First-principles data

With r2SCAN+SOC, we obtain for Sn substituting for Sb in Sc4C2SbP in P-6m2, #187 (substitution level 1/4) a density of states within about 0.4 eV of the Fermi level of 0.208 states/eV per atom.
With r2SCAN-L, we obtain for V substituting for Ni in LaNiO3 in R-3c (25% V) (remark: doubtful: the average over energy may be far from the value at the Fermi level itself, and can even change the other way) a density of states within about 0.4 eV of the Fermi level of 0.327 states/eV per atom and a spin polarisation near the Fermi level of 32.72 %.
With PBEsol, we obtain for a neutral Zn antisite on the Co site in RhCoZnAl in F-43m, #216 (simulation box of 32 atoms) a density of states within about 0.4 eV of the Fermi level of 0.428 states/eV per atom.
Calculations on K2PdS2 in Cmc21, #36 with PBEsol+DMFT yield a largest lasting moment of a d shell in the paramagnet of 0.000 μB and a largest instantaneous moment of a d shell of 0.789 μB.
Calculations on LaBiO2Te in I4mm, #107 with PBEsol yield a mean electron mass of 0.17 electron masses.
With MACE-MPA-0 (machine-learned potential), we obtain for Be3HgTe3S in R3m, #160 an energy of formation of -0.34 eV per atom.
Calculations on ZrSSe in Pnma, #62 with HSE06 yield an energy of formation of -1.56 eV per atom.
With HSE06, we obtain for a neutral missing S atom (site 1 of 8) in SnNb2MoS8 in P3m1, #156 (simulation box of 36 atoms) a density of states within about 0.4 eV of the Fermi level of 0.146 states/eV per atom, a spin polarisation near the Fermi level of -42.18 %, a net spin moment of the cell of 2.89 μB and a largest spin moment on one atom of 0.586 μB.
Calculations on a neutral Ge antisite on the B site in Nb2BGe in P63/mmc, #194 (32-atom cell, chemical potentials of the pure elements) with rMS-RPBEl (remark: doubtful: it includes the strain energy of another functional's geometry) yield a defect formation energy of 2.34 eV.
With r2SCAN+rVV10, we obtain for RhNiSi4 in R-3m, #166 a density of states within about 0.2 eV of the Fermi level of 0.171 states/eV per atom.
With r²SCAN, we obtain for a (0 1 0)-oriented ordered Si0.5Ge0.5 surface in Cm, #8 (slab thickness 7.9 Å, H-passivated) a surface energy relative to the bulk and H2 molecules of 0.232 J/m².
With PBEsol, we obtain for Ga substituting for Sn in SnSb11 in P3m1, #156 (substitution level 1/4) a substitution energy of 0.32 eV.